DFT results

MnCl2(H2O)4(aq) + Cl⁻ = MnCl3(H2O)2⁻ + 2 H2O | r²SCAN-D4/SMD//B3LYP-D4 with 12 explicit outer waters (remark: the same calculation in ωB97M-V/SMD missed its lab check; the method's mean absolute error on like measurements is 1.9 log units) | decadic logarithm of the complexation constant at 25 °C: -3.3
[Ga(H2O)6]^3+ + CH5N <=> [Ga(CH5N)(H2O)5]^3+ + H2O (aqueous), ligand, in any protonation state: methylamine | DLPNO-CCSD(T)/CBS//B3LYP-D4 plus ωB97M-V/SMD solvation with no outer waters (remark: the same calculation in ωB97M-V/SMD missed its lab check; the method's mean absolute error on like measurements is 9.5 log units) | decadic logarithm of the complexation constant at 25 °C: 7.6
the aqueous equilibrium [Ga(H2O)6]³⁺ + C3H4N2 ⇌ [Ga(C3H4N2)(H2O)5]³⁺ + H2O, ligand, in any protonation state: pyrazole | ωB97M-V/SMD//B3LYP-D4 with 12 explicit outer waters (remark: this method missed its lab check; the method's mean absolute error on like measurements is 1.8 log units) | decadic logarithm of the complexation constant at 25 °C: 2.5 | standard Gibbs free energy of reaction at 25 °C: -14.4 kJ mol⁻¹
complexation equilibrium [Ni(H2O)6]²⁺ + C6H8N3O2⁻ ⇌ [Ni(C6H8N3O2)(H2O)3]⁺ + 3 H2O in water, ligand, in any protonation state: L-histidinate | ωB97M-V/SMD//B3LYP-D4 with 12 explicit outer waters (remark: this method missed its lab check; the method's mean absolute error on like measurements is 1.8 log units) | decadic logarithm of the complexation constant at 25 °C: 14.0 | standard Gibbs free energy of reaction at 25 °C: -79.6 kJ mol⁻¹
reaction of [Cu(CH2N5)(H2O)5]⁺ with CH2N5⁻ in water yielding dissolved [Cu(CH2N5)2(H2O)3] plus 2 H2O, ligand, in any protonation state: 5-aminotetrazolate | PBE0-D3(BJ)/SMD//B3LYP-D4 with no outer waters (remark: the same calculation in ωB97M-V/SMD missed its lab check; the method's mean absolute error on like measurements is 8.8 log units) | decadic logarithm of the complexation constant at 25 °C: 8.7
the aqueous equilibrium [Zn(H2O)6]²⁺ + F⁻ ⇌ [ZnF(H2O)5]⁺ + H2O | r²SCAN-D4/SMD//B3LYP-D4 with 12 explicit outer waters (remark: the same calculation in ωB97M-V/SMD missed its lab check; the method's mean absolute error on like measurements is 1.9 log units) | decadic logarithm of the complexation constant at 25 °C: 2.5
the aqueous equilibrium [Fe(CN)5(H2O)]³⁻ + CN⁻ ⇌ [Fe(CN)6]⁴⁻ + H2O, ligand, in any protonation state: cyanide | PBE0-D3(BJ)/SMD//B3LYP-D4 with no outer waters (remark: the same calculation in ωB97M-V/SMD missed its lab check; the method's mean absolute error on like measurements is 8.8 log units; a species may have a lower form) | decadic logarithm of the complexation constant at 25 °C: 12.4
the aqueous equilibrium [Ru(H2O)6]³⁺ + C6H5O⁻ ⇌ [Ru(C6H5O)(H2O)5]²⁺ + H2O, ligand, in any protonation state: phenolate | ωB97M-V/SMD//B3LYP-D4 with no outer waters (remark: this method missed its lab check; the method's mean absolute error on like measurements is 8.1 log units) | decadic logarithm of the complexation constant at 25 °C: 21.9 | standard Gibbs free energy of reaction at 25 °C: -124.9 kJ mol⁻¹